DFT results

At the DFT-r2SCAN level, a neutral ruthenium-on-germanium antisite in Ru₄GeSi₃ [R3, No. 146] (32-atom cell) (remark: doubtful: the moment doesn't fit the electron count, so bands are partly filled on this k-mesh) shows a total spin magnetic moment of the cell of 1.296 Bohr magnetons and a highest spin moment of any atom of 0.546 Bohr magnetons. According to PET-MAD-S 1.6 (machine-learned potential), TiHfNbC₃ [P3m1, No. 156] has a second-order elastic constant C44 of 201.7 GPa.